Simulation summary

Within DFT-PBEsol, NiAs-type ScTe (P63/mmc) (remark: without LO-TO splitting) is found to have a highest-frequency Γ mode without LO–TO splitting of 229 1/cm.
Within DFT (r2SCAN), Cs2Cu2Cl2IBr (Amm2) (+4.5% uniaxial strain along [001]) (remark: without LO-TO splitting) is found to have a highest-frequency Γ mode without LO–TO splitting of 241 1/cm.
titanium mercury chloride (Ti2HgCl4) (C2/m, monoclinic) (at 1 gigapascals) was studied in rVV10 (remark: without LO-TO splitting), where its highest-frequency Γ mode without LO–TO splitting equals 384 1/cm.
Within DFT-PBEsol, Ca4NBiTe (Cmcm, orthorhombic) (remark: without LO-TO splitting) is found to have a highest-frequency Γ mode without LO–TO splitting of 444 1/cm.
rubidium lithium mercury telluride (RbLiHgTe) (F-43m, cubic) was studied in DFT-PBEsol (remark: without LO-TO splitting), where its highest-frequency Γ mode without LO–TO splitting equals 122 1/cm.
Within r2SCAN+D3(BJ), calcium yttrium oxide (CaY2O4) (Fd-3m, cubic) (remark: without LO-TO splitting) is found to have a highest-frequency Γ mode without LO–TO splitting of 567 1/cm.
HfTi2SiO8 (Cmm2, orthorhombic) (at 6 gigapascals) was studied in DFT-PBEsol (remark: without LO-TO splitting), where its highest-frequency Γ mode without LO–TO splitting equals 855 1/cm.
Within EAM (force field), gamma-TiCu (P4/nmm) (+3% biaxial strain in the (110) plane) (remark: without LO-TO splitting) is found to have a highest-frequency Γ mode without LO–TO splitting of 253 1/cm.